crystal & system & theory & remark & Fermi contact term for ⁶⁹Ga [MHz] & ⁶⁹Ga anisotropic hyperfine parameter b (A∥ = a + 2b) [MHz] \\
\hline
GaN & Mo interstitial (Mo_i), charge +3, spin 3/2, about Cs symmetry, nucleus: Ga with 4 N at 1.82 to 2.21 Å, 1 Mo at 2.48 Å and 1 Ga at 2.62 Å, 2.48 Å from the atom with the most spin & PBEsol on HSE06 geometries & the isotropic part lacks core polarization & 0.07 & 5.15 \\